Calculated properties

Calculations on a surface O atom (bonded to 3 Al, and to In of the adsorbate; 0.2 Å below the adsorbate-free surface's top heavy atom; one of 3 alike) beside reacted InMe3 (split into CH3In (on O) and 2 × CH3 (on Al)) on clean α-Al2O3(0001) slab (adsorbate coverage of 0.73 per nm²) with PBEsol ΔSCF on r2SCAN+rVV10 geometries (remark: its lab check passed, but had no case like this; other products may be lower) yield an O 1s binding energy (referenced to the vacuum level of the adsorbate-free surface, calibrated to one measured line) of 535.96 eV and an E_B(O 1s) − E_B(substrate O 1s) of 0.49 eV.
With r2SCAN ΔSCF on r2SCAN+rVV10 geometries, we obtain for an O atom (bonded to C, and to Hf of the surface; O-C 1.18 Å, O-surface Hf 2.43 Å) of intact adsorbed CoCp(CO)2 on hydroxylated (-111) surface of monoclinic HfO2 with 2.3 terminal and 2.3 bridging OH groups per nm² (adsorbate coverage of 0.76 per nm²) (remark: its lab check passed, but had no case like this; a bond of the surface opens; less sure, as electrons probably drifted into a level that the hole pulls down) an O 1s binding energy (referenced to the vacuum level of the adsorbate-free surface, calibrated to one measured line) of 538.11 eV, an E_B(O 1s) − E_B(substrate O 1s) of 2.90 eV and a final-state component of the O 1s CLS (referenced to the substrate line) of 0.56 eV.
With HSE06 ΔSCF on r2SCAN+rVV10 geometries, we obtain for an O atom (in C2H4O; bonded to C, and to Si of the surface; accepting an H bond from O) of reacted MeCHO (turned into C3H7O (with CH3 from the slab, on Si)) on α-cristobalite SiO2(101) with OSiMe3 and OH coverages of 2.4 and 2.4 nm⁻² (adsorbate coverage of 0.61 per nm²) (remark: its lab check passed, but had no case like this; one of several forms of this termination; other products may be lower) an O 1s binding energy (referenced to the vacuum level of the adsorbate-free surface, calibrated to one measured line) of 536.91 eV and an E_B(O 1s) − E_B(substrate O 1s) of -0.32 eV.